formula	space group	case	theory	remark	result
ordered Fe$_{2}$Sb$_{0.5}$As$_{0.5}$	Imma	-	WC	-	calculated electronic band gap 0.00 eV
Nb$_{4}$B$_{2}$SnS	P$\bar{6}$m2	-	hybrid DFT (HSE06)	-	incompressibility 180 GPa
CaNi$_{3}$Al$_{2}$	P6/mmm	P = 2 GPa	DFT (r2SCAN)	-	dilatation ΔV/V -1.683 %
ZrRh$_{2}$Cu	P4/mmm	-	DFT (PBEsol)	-	formation energy from the elements -0.61 eV atom⁻¹
CaHe$_{2}$TiF$_{6}$	Fm$\bar{3}$m	using the CaHe$_{2}$ZrF$_{6}$ cell parameters	DFT (r2SCAN)	without LO-TO splitting	highest Γ-point phonon frequency 588 cm-1
Ba$_{2}$SrCu$_{3}$O$_{6}$	C2/m	-	r2SCAN+D3(BJ)-ATM	-	average volume per atom 14.3 Å³ per atom
B$_{2}$PAs	P$\bar{4}$m2	(100) in-plane biaxial strain of +0.75%	GFN1-xTB (tight binding)	-	calculated lowest direct band-gap energy E$_{dir}$ 1.610 eV
SrAu2MgSn	I-4m2	-	hybrid DFT (HSE06)	-	formation energy from the elements -0.61 eV atom⁻¹
ordered Zn$_{0.25}$Hg$_{0.75}$Se	P$\bar{4}$3m	-	PET-MAD-S 1.6+D3(BJ) (machine-learned potential)	-	mixing enthalpy with respect to F$\bar{4}$3m ZnSe and F$\bar{4}$3m HgSe 9.984 meV atom⁻¹
CoIn	Pm$\bar{3}$m	using the RhIn cell parameters	DFT-LDA	-	electronic density of states near the Fermi level (within about 0.2 eV) 0.798 states/eV per atom; mean Fermi velocity ⟨v$_{F}$⟩ 3.259 10⁵ m/s; spin polarisation of the electronic states near the Fermi level 22.65 %; max. atomic spin moment m$_{s}$ 0.403 μB
Cd$_{2}$MgHg$_{2}$ZnS$_{6}$	Cm	(001) in-plane biaxial strain of -3%, no out-of-plane cell relaxation	DFT (PBEsol)	-	strain energy E$_{s}$ 19.22 meV atom⁻¹; mean biaxial stress (tension positive) -4.639 GPa
Ti$_{2}$Pt$_{2}$GeSn	R3m	-	PET-OMAD-S (machine-learned potential)	-	arithmetic mean of the Voigt and Reuss shear moduli 58.54 GPa; Hill-averaged Young's modulus 155.4 GPa; elastic constant C$_{11}$ 234.5 GPa; elastic constant C$_{12}$ 112.6 GPa; elastic constant C$_{13}$ 103.4 GPa; elastic constant C$_{33}$ 245.1 GPa
Ca$_{2}$RhNiGe$_{2}$	P$\bar{4}$m2	-	DFT (PBEsol)	-	frequency of the lowest Γ-point optical mode (negative values denote imaginary frequencies) 112.7 cm-1; e-ph resistivity at 300 K (I ∥ ab) 46.81 μΩ·cm; c-axis ρ$_{e}$-ph at 300 K 57.92 μΩ·cm; EPC constant λ 0.574; electronic MFP λ$_{e}$ (T = 300 K) 3.341 nm
Hf$_{2}$VNbN$_{4}$	P3m1	using the Hf$_{2}$TaNbN$_{4}$ cell parameters	DFT (r2SCAN)	-	mean NN distance 2.214 Å; mean distance d$_{avg}$ of the 6 nearest atoms from the V site 2.178 Å
Al$_{2}$WO$_{6}$	P$\bar{3}$1m	(0001) in-plane biaxial strain of -3.6%, no out-of-plane cell relaxation	DFT (PBEsol)	-	calculated electronic band gap 2.76 eV
cubic Laves phase NbCo$_{2}$	-	(001) in-plane biaxial strain of +2%	MACE-MPA-0 (machine-learned potential)	-	frequency of the lowest Γ-point optical mode (negative values denote imaginary frequencies) 68.45 cm-1
AgTaCl$_{6}$	R$\bar{3}$	(0001) in-plane biaxial strain of +1.5%, no out-of-plane cell relaxation	hybrid DFT (HSE06)	without LO-TO splitting	highest Γ-point phonon frequency 379 cm-1
Gd2Ni2Si5Ge	Amm2	-	PET-OMat-S (machine-learned potential)	-	arithmetic mean of the Voigt and Reuss shear moduli 43.62 GPa; Hill-averaged Young's modulus 114.9 GPa; Poisson's ratio ν$_{H}$ in the Hill approximation 0.317; isotropic aggregate V$_{P}$ 5.003 km s⁻¹; shear sound speed (polycrystalline) 2.590 km s⁻¹; Debye temperature from elastic constants 339.3 K
Mo$_{4}$Rh$_{3}$Pt	Cmm2	-	optPBE-vdW	-	electronic density of states near the Fermi level (within about 0.2 eV) 0.674 states/eV per atom
ordered In$_{0.2}$Al$_{0.8}$Sb	I$\bar{4}$	-	DFT (PBEsol)	-	formation energy from the elements -0.10 eV atom⁻¹
BaAlAu$_{2}$Ga	I$\bar{4}$m2	using the BaMgAu$_{2}$Ga cell parameters	HSE12	-	calculated electronic band gap 0.00 eV
Ca$_{3}$PI$_{3}$	Pmm2	-	WC	-	calculated electronic band gap 2.12 eV
β-HfMo$_{2}$O$_{8}$	-	-	AM05	-	calculated lowest direct band-gap energy E$_{dir}$ 3.076 eV
Sr$_{2}$Ru$_{4}$Ge$_{2}$AsP	Amm2	-	DFT-LDA	-	average volume per atom 17.9 Å³ per atom